DFT results

CaNi5Si3 (Pnma), (312) surface, slab: large by DFT (r2SCAN) → adsorption energy of C by r2SCAN 1.95 eV, adsorption energy of O by r2SCAN -1.28 eV, adsorption energy of C less that of O by r2SCAN 3.23 eV